Calculated properties

We ran PBE0-D3(BJ)//ωB97X-D3(BJ) on the gas-phase dissociation i-C3F7CN → (CF3)2CCN + F (parent molecule: heptafluoroisobutyronitrile) (remark: not checked against measurements) and found that its bond dissociation energy at 0 K is 3.92 eV.

We ran PBE0-D3(BJ)//ωB97X-D3(BJ) on the unimolecular decomposition of MoBr5(g) to MoBr4(g) and Br(g) (remark: not checked against measurements) and found that its bond dissociation energy at 0 K is 1.26 eV.

When the unimolecular decomposition of SO2I2(g) to SOI2(g) and O(g) is calculated with r2SCAN-D4//ωB97X-D3(BJ) (remark: not checked against measurements), the bond dissociation energy at 0 K is 4.07 eV.

We ran ωB97M-V//ωB97X-D3(BJ) on the gas-phase dissociation Zr(MeCp)2Me(OMe) → Zr(MeCp)Me(OMe) + MeCp (remark: not checked against measurements) and found that its bond dissociation energy at 0 K is 3.95 eV.

We ran r2SCAN-D4//ωB97X-D3(BJ) on the unimolecular decomposition of HOBr(g) to OH(g) and Br(g) (remark: not checked against measurements) and found that its bond dissociation energy at 0 K is 2.05 eV.

We ran B2GP-PLYP-D3(BJ)//ωB97X-D3(BJ) on the unimolecular decomposition of BeF2(g) to BeF(g) and F(g) (remark: not checked against measurements) and found that its bond dissociation energy at 0 K is 7.09 eV.

When the gas-phase dissociation In(O)Me → InO + CH3 is calculated with ωB97M-V//ωB97X-D3(BJ) (remark: not checked against measurements), the bond dissociation energy at 0 K is 2.15 eV.

We ran PBE0-D3(BJ)//ωB97X-D3(BJ) on the gas-phase dissociation MoCp2H → MoCp2 + H (remark: not checked against measurements) and found that its bond dissociation energy at 0 K is 2.58 eV.